compound, symmetry, case, method, remark, result
amorphous oxide of In and Ga in the atomic ratio 1:2, -, "In atom (bonded to 6 O at 2.06 to 2.43 Å), defect-free, melt-quenched sample 4", LAK on r²SCAN geometries, "such values missed their lab check, which had only other elements; a learned potential made the glass", ¹¹⁵In NMR quadrupolar coupling parameter C_Q 312 MHz
Si (elemental silicon), -, "gold substitutional paired with an indium substitutional (Au_Si–In_Si), charge +1, spin 1/2, about Cs symmetry, nucleus: Si with 3 Si at 2.33 to 2.37 Å and 1 Au at 2.43 Å, 4.15 Å from the atom with the most spin, mean of 2 alike", PBEsol on HSE06 geometries, "rough, as it's sensitive to the k-mesh; the isotropic part lacks core polarization", Si-29 contact hyperfine constant -11.8 MHz; anisotropic HF interaction constant b for ²⁹Si (defined by A∥ = a + 2b) -6.15 MHz
MoO2Cl2 precursor or reactant on an unpassivated monoclinic ZrO2(001) surface, -, "coverage 0.93 per nm², reacted: split into MoO2Cl (on O and Zr) and Cl (on Zr), 1 Mo-Cl bond opened", r²SCAN+rVV10, "not checked against measurements; the surface is metastable, as it has a lower form; other products may be lower", reactive adsorption energy relative to the gas-phase molecule (negative = exothermic) -3.87 eV
CeO2 (ceric oxide), Fm-3m, "fluorite structure, uniaxial tension along [100], all other stress components relaxed", r2SCAN, "this method missed its lab check; run without spin, though a magnetic state lies lower at the highest stress; in r2SCAN an instability sets in before the peak", ideal tensile strength (first maximum of the true stress) 77.2 GPa; σ_ideal/E 0.246
"HfO2(-111) (monoclinic, clean surface)", -, "surface Hf atom (bonded to 6 O, and to Cl of the adsorbate; 1.4 Å below the adsorbate-free surface's top heavy atom; Hf-O 2.07 to 2.13 Å, Hf-adsorbate Cl 2.93 Å; one of 2 alike) beside the adsorbed product of the step SiCl3* → SiCl2* + Cl* (earlier: Si2Cl6 dissociates at its bond to SiCl3; SiCl3 = trichlorosilyl), coverage = 0.76/nm2", r²SCAN ΔSCF on r²SCAN+rVV10 geometries, "its lab check passed, but had no case like this; the product may have lower forms; less sure for a transition metal in a compound", Hf 4f7/2 BE shift from the substrate signal 0.09 eV; initial-state part of BE(Hf 4f7/2) − BE(substrate Hf 4f7/2) 0.05 eV; final-state contribution to the Hf 4f7/2 core-level shift relative to the substrate peak 0.04 eV
layer of atomic fluorine on the (100) surface of molybdenum, -, 10.1 at./nm² of F, rev-vdW-DF2, this method missed its lab check on pure metals, "mean adsorption energy per F atom, F taken from gaseous HF minus ½ H2, negative if exothermic -1.64 eV"
luzonite Ga3AlAs4, P-43m, "P on As's site, an ordered alloy", r2SCAN, -, "Q_Bader(P), q = 0 -1.23 e"
"InGaZnO4 (amorphous, low density, 5.53 g/cm³)", -, "O atom (neighbours Ga at 1.84 Å (which has 3 O), Ga at 1.84 Å (4 O), Zn at 2.04 Å (5 O); 2.45 Å from the defect) at an O vacancy with one H 2.3 Å away (charge 0; as H on metal; the missing O was bonded to 1 Ga and 2 Zn; the metals nearest to the vacant site are Ga at 1.6 Å, Zn at 2.0 Å, Zn at 2.7 Å, Ga at 3.0 Å and Ga at 3.7 Å)", r2SCAN, not checked against measurements; a learned potential made the glass; the structure isn't a minimum in HSE06; it may ionize in a larger cell; this form is never the stable one in HSE06, one-third of the trace of the ¹⁷O hyperfine tensor -40.3 MHz; oxygen-17 principal hyperfine parameter A of smallest magnitude -31.2 MHz; ¹⁷O hyperfine tensor eigenvalue of second-largest magnitude -31.6 MHz; ¹⁷O hyperfine coupling Azz (largest-magnitude principal value) -58.2 MHz
HfZrO4 (hafnium zirconate), Pc, "nitrogen atom occupying an oxygen lattice site paired with a strontium atom occupying a hafnium lattice site (N_O–Sr_Hf), polar orthorhombic phase, Hf and Zr in alternate (001) planes, charge 0, spin 1/2, on the O site with 2 Hf and 1 Zr at a mean 2.11 Å, about C1 symmetry, nucleus: O with 1 N at 1.38 Å, 2 Zr at 2.26 to 2.35 Å and 2 Hf at 2.37 to 2.64 Å, 1.38 Å from the atom with the most spin", r²SCAN on HSE06 geometries, in a test radical the isotropic part was over 25% off the all-electron value, a_iso(¹⁷O) -26.0 MHz; anisotropic part b of the ¹⁷O hyperfine interaction (A∥ = a_iso + 2b) -26.5 MHz
Sn substituting for Cu at the Σ5 (310)[001] symmetric tilt grain boundary in θ-CuAl2, -, 2.2 solute atoms per nm², r2SCAN, may include another fault beside the boundary; the solute changed the boundary's structure, closest Sn-Cu approach 2.48 angstrom; closest Sn-Al approach 2.79 angstrom; net atomic charge of the Sn solute from Bader analysis -0.62 e; extra boundary-normal displacement of the grains compared with the clean boundary (positive = expansion) 0.26 angstrom
Ge(100)-2×1 with both atoms of every dimer capped by a single H, -, "reaction Ge-H* + Zr(NMe2)4 → Ge-NMe2* + ZrH(NMe2)3 (ligand's swap with surface hydrogen), 1.28 nm² supercell", r²SCAN+rVV10, not checked against measurements, "activation barrier relative to the adsorbed state 0.68 eV; ΔE‡ measured from the infinitely separated reactants -0.02 eV; reverse reaction barrier relative to the adsorbed product state 0.33 eV; overall reaction barrier, maximum energy rise from any state to a subsequent state, including product desorption 1.50 eV"
amorphous oxide of In and Ga in the atomic ratio 1:5, -, "O atom (bonded to 1 In and 2 Ga; to 1 In and 3 Ga without the defect; 3.29 Å from the defect) at an O vacancy (charge 0; the missing O was bonded to 3 Ga; nearest metals Ga at 1.9 Å, Ga at 2.2 Å, Ga at 2.4 Å, Ga at 2.6 Å and Ga at 3.9 Å)", LAK on r²SCAN geometries, such values missed their lab check; a learned potential made the glass, ¹⁷O quadrupolar coupling constant C_Q 3.51 MHz
CH3O adsorbed on Ru(0001) precovered with 11.8 F per nm², -, 1.02 nm² cell, rev-vdW-DF2, this method missed its lab check on clean surfaces, "E_f [CH4(g)/H2O(g)/H2(g) reference] 0.67 eV; E_ads − E_ads(clean surface), positive if weaker 0.33 eV"
bare (110)-oriented tantalum surface, -, "surface Ta atom (bonded to 10 Ta, and to C and O of the adsorbate; 0.1 Å above the adsorbate-free surface's top heavy atom) beside intact adsorbed acetic acid, coverage = 0.81/nm2", r²SCAN ΔSCF on r²SCAN+rVV10 geometries, "at best metastable, as a reacted form is lower", "EB(Ta 4f7/2) (EF = 0, calibrated to one experimental line) 22.17 eV; Ta 4f7/2 BE shift from the substrate signal 0.61 eV; initial-state part of BE(Ta 4f7/2) − BE(substrate Ta 4f7/2) 0.67 eV; final-state contribution to the Ta 4f7/2 core-level shift relative to the substrate peak -0.06 eV"
non-crystalline In–Ga–Zn oxide with [In]:[Ga]:[Zn] = 1:4:1, -, "O atom (bonded to 1 In, 1 Ga and 2 Zn; 3.13 Å from the defect) at interstitial H (charge -1; as a hydroxyl; nearest metals Ga at 2.4 Å, Ga at 2.6 Å, Zn at 2.7 Å, Ga at 2.8 Å and In at 3.0 Å)", r2SCAN, "such values missed their lab check; a learned potential made the glass; it may ionize in a larger cell; metals trap two of the electrons, and in HSE06 such forms are almost never as stable as charge +1", ¹⁷O quadrupolar coupling constant C_Q 2.26 MHz; asymmetry ηQ of the quadrupole coupling tensor 0.71
H loss from PH3* to give PH2* and H* on the Si-terminated (10-11) facet of hexagonal-phase MoSi2, -, -, rev-vdW-DF2, -, "d(P–H) at the transition state for the bond being cleaved 1.74 angstrom; imaginary frequency of the transition state (magnitude, rigid slab) 769 cm⁻¹; total net Bader charge of the adsorbed species in the TS geometry -0.30 e; E_ZPE(TS) − E_ZPE(IS) -0.12 eV"
"HfO2 (orthorhombic, Pca21, polar) with 1.56% of the anions replaced by N and 1.56% by H", -, "σ = 0, Hf32O62NH cell, lowest unconstrained +P → −P path found for 32 f.u.", r2SCAN, not checked against measurements, barrier height for polarization switching 59.3 meV per formula unit
OH⁻-mediated Al–O bond cleavage in the Al(OH)2(H2O)-OSi(OH)3 cluster model of aluminum silicate in aqueous solution, -, "3 extra explicit H2O, [etchant] = 1 M, hydrolysis pathway", LC-ωPBE-D3(BJ)/SMD//B3LYP-D4, "this method missed its lab check; the metal has fewer neighbors than in many solids, so may react far more easily than its film; the metal may hold too few waters; ωB97M-V's barriers on metals are below measured ones; forms with a further bridge, which can be much lower, were left out", "overall free-energy barrier ΔG‡ (25 °C, largest climb from the reactants or any earlier minimum) 54.0 kJ/mol; log10 of the per-bond transition state theory rate in s⁻¹ at 25 °C in 1 M etchant 3.3"
uncovered monoclinic WO3 (001), -, "etch step COF2(g) → COF (on 1 O) + F (on 1 W) (COF2 breaking its C-F bond), 1.08 nm² supercell", HSE06-D3(BJ)//r²SCAN+rVV10, not checked against measurements, reaction energy from the separated reactants to the product -0.21 eV
protolytic cleavage of a ligand from Ti(CH3)Cl3 by (CH3)2NNH2 yielding Ti(CH3N(CH3)NH)(CH3)Cl2 and HCl in the gas phase, -, -, transition-state theory with Eckart tunneling on PW6B95-D3(BJ)//ωB97X-D3(BJ), the same calculation in ωB97M-V missed its lab check on rates, base-10 logarithm of the limiting high-pressure rate constant k∞ in cm³ molecule⁻¹ s⁻¹ at 100 °C -19.2; base-10 logarithm of the limiting high-pressure rate constant k∞ in cm³ molecule⁻¹ s⁻¹ at 200 °C -18.5; base-10 logarithm of the limiting high-pressure rate constant k∞ in cm³ molecule⁻¹ s⁻¹ at 300 °C -18.0; base-10 logarithm of the limiting high-pressure rate constant k∞ in cm³ molecule⁻¹ s⁻¹ at 400 °C -17.6
AlN (aluminium nitride), -, "hafnium atom occupying an aluminum lattice site paired with an oxygen atom occupying a nitrogen lattice site (Hf_Al–O_N), charge -1, spin 1/2, about Cs symmetry, nucleus: Hf with 1 O at 2.08 Å and 4 N at 2.09 to 2.84 Å, part of the defect and with the most spin", r²SCAN on HSE06 geometries, -, Voronoi spin population of the atom 0.402 electrons
MgO (magnesium monoxide), -, "gold atom occupying a magnesium lattice site (Au_Mg), charge +2, spin 1/2, about D4h symmetry", HSE06, -, integrated spin density summed over all Au sites 0.38 electrons; integrated spin density summed over all Mg sites 0.01 electrons; integrated spin density summed over all O sites 0.61 electrons
Cr adatom on Os(0001), -, -, transition-state theory on PBEsol with r²SCAN+rVV10's prefactor, the same calculation in r2SCAN+rVV10 missed its lab check on barriers; functionals disagree on its spin, hop frequency per pathway in the easiest direction at 25 °C 820000 s⁻¹; hop frequency per pathway in the easiest direction at 100 °C 1.7e+07 s⁻¹; hop frequency per pathway in the easiest direction at 250 °C 5.2e+08 s⁻¹; hop frequency per pathway in the easiest direction at 400 °C 3.5e+09 s⁻¹
"one B atom on free-standing monolayer h-BN with a 21.8° tilt boundary of pentagons and heptagons, with B-B bonds", -, "final site on arrival from the upper side of the relaxed defect, whose faces are inequivalent", RPBE-D3(0) on r²SCAN+rVV10 geometries, bonds of the sheet break open, net spin magnetisation 1 Bohr magnetons
alpha-quartz SiO2, P3221, "Zr on Si's site next to interstitial Na, charge 0, spin 1/2, about C1 symmetry, nucleus: O with 2 Si at 1.62 Å, 3.03 Å from the atom with the most spin", PBEsol on HSE06 geometries, this charge is never the stable one, a_iso(¹⁷O) -31.6 MHz; anisotropic part b of the ¹⁷O hyperfine interaction (A∥ = a_iso + 2b) -0.54 MHz; e²qQ/h for ¹⁷O -4.85 MHz; Voronoi spin population of the atom 0.035 electrons
the reaction Ti(N(CH3)2)2Cl2* → Ti(N(CH3)2)2Cl* + Cl* on Si-terminated C54-TiSi2(111) precovered with 13.9 H per nm², -, 1.36 nm² cell, harmonic transition-state theory on rev-vdW-DF2, "this method missed its lab check on clean surfaces' barriers; the surface itself rearranges; may include a further rebuilding of the surface; may be too fast, as any rise to the separated fragments isn't counted", log₁₀ of the forward rate constant kf (s⁻¹) at 200 °C 1.7; log₁₀ of the forward rate constant kf (s⁻¹) at 300 °C 3.5; log₁₀ of the forward rate constant kf (s⁻¹) at 400 °C 4.7
AlSb (aluminium antimonide), F-43m, "struck Al lattice atom, coordination 4 Sb, 144-atom box, 0 K, recoil angle ≈3° to [110] and 38° to a PKA-to-neighbor bond vector, impact parameter b = 0.2 Å for Al 4.4 Å ahead", r²SCAN molecular dynamics, "not checked against measurements; the damage lies in a narrow window, as a stronger kick left none; from the kinematics of one head-on collision with a free atom", minimum xenon ion kinetic energy to reach the recoil threshold for any stable defect 20.2 eV; electron beam energy threshold for any lasting displacement damage 125 keV
interstitial-type H defect near the boundary of non-crystalline HfO2 on non-crystalline In2O3, -, "depth of 3.4 Å in amorphous HfO2 from interface 1, 1 O neighbor(s) in charge state +1, 2 Hf neighbor(s) in charge state -1", HSE06, one site in one model; one charge is only metastable; its depth differs with its charge; this method missed its lab check, (+1/0) charge transition level above the VBM of amorphous In2O3 5.88 eV; (+1/0) charge transition level below the CBM of amorphous In2O3 -3.84 eV; (+1/0) charge transition level above the VBM of amorphous HfO2 6.15 eV; (+1/0) charge transition level below the CBM of amorphous HfO2 -0.60 eV
clean wurtzite ZnO(10-10) surface, -, "reaction Sn(NMe2)4 → Sn(NMe2)3* + NMe2* (dissociative adsorption), 1.34 nm² supercell", RPBE//r²SCAN+rVV10, r2SCAN+rVV10 missed its lab check on barriers; a lower path may exist; crowded by its periodic images; the saddle may be that of another motion, activation barrier relative to the adsorbed state 1.38 eV; ΔE‡ measured from the infinitely separated reactants 0.80 eV
"the aqueous conversion of [In(C3H4N2)3(H2O)3]³⁺ (octahedral, singlet, ligand bound by 3 ring N, protonated at ring N ×3) to [In(C3H4N2)3(H2O)2]³⁺ (trigonal bipyramidal, singlet, ligand bound by 3 ring N, protonated at ring N ×3)", -, "balanced by liquid water; ligand, in any protonation state: imidazole", LC-ωPBE-D3(BJ)/SMD//B3LYP-D4 with no outer waters, not checked against measurements, "standard Gibbs energy change (ΔG°, 25 °C) 12.9 kJ/mol"
amorphous oxide of In and Zn in the atomic ratio 2:1, -, "O atom (bonded to 3 In and 1 Zn; 3.41 Å from the defect) at an O vacancy holding two H (charge +2; as one H on metal and a hydroxyl; the missing O was bonded to 4 In; nearest metals In at 1.9 Å, In at 2.0 Å, In at 2.4 Å, In at 2.6 Å and In at 3.3 Å)", r2SCAN, "not checked against measurements; a learned potential made the glass; includes a lasting rearrangement of the glass; without the cell's charged background, about 0.2 eV higher per unit of positive charge; with the core hole its sign may differ", "O 1s binding energy shift without final-state effects, relative to the O average in the defect-free film 0.61 eV; ΔEB(O 1s, initial state) with respect to the same site in the defect-free cell 0.09 eV"
wurtzite-structure AlN containing 8.33 at.% calcium and 8.33 at.% zirconium relative to total cations, -, "(0001) thin film, in-plane biaxial strain 0%, one Al40Ca4Zr4N48 quasirandom supercell, homogeneous ferroelectric switching along the path through the planar h-BN-like configuration", HSE06 on r²SCAN+rVV10 geometries, -, calculated bandgap energy (at the transition state) 2.64 eV